Simulation summary

gas-phase dissociation GaBr3(py) → GaBr2(py) + Br, py: pyridine | B2GP-PLYP-D3(BJ)//ωB97X-D3(BJ) (remark: not checked against measurements) | dissociation energy at 0 K: 3.89 eV
removal of H2O from gaseous GaH3(OH2) to leave GaH3 | r2SCAN-D4//ωB97X-D3(BJ) (remark: not checked against measurements) | dissociation energy at 0 K: 0.52 eV
reaction CuF(NH2)(g) → Cu(NH2)(g) + F(g) | CCSD(T)//ωB97X-D3(BJ) (remark: not checked against measurements) | dissociation energy at 0 K: 4.16 eV
gas-phase dissociation 1-C4H8 → allyl + CH3, parent molecule: 1-butene, allyl: allyl radical | B2GP-PLYP-D3(BJ)//ωB97X-D3(BJ) (remark: not checked against measurements) | dissociation energy at 0 K: 3.09 eV